Calculated properties

- Hg1 N2 Ti2 [P4mm], at 10 GPa: MACE-MPA-0 (machine-learned potential) atomic volume 15.6 Å^3/atom
- moissanite-6H (SiC): HSE06@PBE calculated bandgap energy 2.94 eV; vs expt.: band gap 3.0 eV (6H, indirect)
- Pb2 Se1 Te1 [Pm], +3% biaxial strain in the (010) plane: PBE direction-averaged hole mass m_h (harmonic mean) 0.241 m_0, avg. in-plane stress (+ = tension) 1.352 GPa
- Br2 Pb1, nanosheet: PBE ionization potential (IP) 7.02 eV
- Hg1 Mg1 Te2 [R3m]: PBEsol lowest zone-centre optic mode frequency (negative when imaginary) 25.97 1/cm
- As1 Ni2 P1 [C2/m], +1.6% biaxial strain in the (100) plane: SevenNet-l3i5 (machine-learned potential) atomic volume 13.6 Å^3/atom
- Si3 Sn2 [R3m]: PET-OMat-S (machine-learned potential) atomic volume 26.1 Å^3/atom
- Al1 Ga1 Mg1 S4 [R3m]: LDA E_f -1.03 eV atom⁻¹
- O8 Ti3 Zr1 [C222], +1% uniaxial strain along [010]: rev-vdW-DF2 m_e* 0.68 m_0
- pyrite-type RuTe2: LDA (remark: doubtful) G_Hill 86.07 GPa, E_VRH 212.0 GPa, single-crystal elastic constant C11 274.5 GPa, single-crystal elastic constant C12 60.20 GPa, single-crystal elastic constant C44 74.31 GPa, VRH Poisson's ratio 0.232
- C1 Ge1 Mo1 Sn1 [P3m1]: PBE E_f 0.75 eV atom⁻¹
- Bi1 Sb1 Te4 Tl2 [C2/m]: PBEsol (remark: doubtful: the gap is so narrow that the bands may be inverted) direction-averaged hole mass m_h (harmonic mean) 0.118 m_0